First-principles data

[SG4] Sr2Cu3Se2O2 [I4/mmm], neutral missing Se atom, 36-atom cell, from the pure elements (remark: doubtful: it includes the strain energy of another functional's geometry): defect formation enthalpy ΔHf = 2.96 eV